Computed values

| crystal | system | theory | remark | result |
|---|---|---|---|---|
| cluster of 3 Co atoms on adsorbate-free Si(100) in the p(2×2) buckled-dimer reconstruction | putative global minimum, unreacted with the surface | GGA-PBEsol | the same calculation in r2SCAN+rVV10 missed its lab check; an atom lies within the surface; rests on an intact structure that is metastable against reacting with the surface; a cluster changed between flat and heaped in this method; the flat form isn't level | E_f/atom, referenced to the bulk metal 0.21 eV; E_b/n relative to isolated gas-phase atoms (positive = bound) 5.61 eV |
| Pt_6 cluster on TiN(111) with NH at 100% of the next-layer N sites | putative global minimum, unreacted with the surface | GGA-PBEsol | the same calculation in r2SCAN+rVV10 missed its lab check; a larger cell may hold a lower, longer shape; an idealized termination | E_f/atom, referenced to the bulk metal 2.08 eV |
| a 2-atom Ru cluster on bare monoclinic HfO2(-111) | lowest form found, unreacted with the surface | rev-vdW-DF2 | the same calculation in r2SCAN+rVV10 missed its lab check | E_f/atom, referenced to the bulk metal 3.41 eV; E_b/n relative to isolated gas-phase atoms (positive = bound) 3.75 eV |
| a 4-atom Ag cluster on a free monolayer of MoS2, with one top S in 16 missing | lowest form found, unreacted with the surface | r2SCAN+rVV10 | this method missed its lab check | E_f/atom, referenced to the bulk metal 0.99 eV; E_b/n relative to isolated gas-phase atoms (positive = bound) 2.18 eV |